Crystal	Space group	Case	Theory	Remark	Result	expt.
CsRb2Au3As2	R-3m	-	OFR2	-	E_form -0.53 eV atom⁻¹	-
CsMgI3(10-10)	P6_3/mmc	t_film = 7.0 Å	HSE	-	calculated direct gap Eg,dir 4.554 eV	bulk CsMgI3 (CsNiCl3 type, P63/mmc): band gap = 4.8 eV (approximate value)
HfZr2Ga2	P4/mbm	-	HSE	-	calculated VBM–CBM gap 0.00 eV	-
Li2HOCl	P4mm	neutral Cl-site vacancy, 40-atom supercell, referenced to the pure elements	HSE06+D3(BJ)	doubtful: it includes the strain energy of another functional's geometry	formation energy 5.15 eV	-
GaAlBN3	Cmc21	neutral Al-on-B antisite, 24-atom cell	r²SCAN	-	calculated width of the largest electronic gap close to EF 4.160 eV; calculated gap between the highest occupied and lowest unoccupied levels 4.160 eV	-
Pd3Ag2Sn(001)	P2/m	t_film = 6.9 Å	r²SCAN	-	average nearest-neighbor distance ⟨dNN⟩ 2.761 Å; slab thickness d between the centres of the outermost atoms 4.680 Å; shortest interatomic distance 2.733 Å	-
HfZrSn2S8	I-4m2	-	HSE	-	calculated direct gap Eg,dir 2.094 eV	-
Zr6PdTe2(10-10)	P-62m	t_film = 20.0 Å	HISS	-	D(E) averaged from about 0.2 eV below to about 0.2 eV above EF 0.616 states/eV per atom	-